DFT results

formula; system; functional; remark; ¹⁷O quadrupole coupling C_Q (eQV_zz/h) [MHz]
amorphous InGaZnO4 of low density (5.24 g/cm³); O atom (bonded to 2 Ga and 1 Zn at 1.83 to 1.94 Å), defect-free, quenched sample 6; HSE06 on r2SCAN geometries; "such values missed their lab check; a learned potential made the glass"; 5.53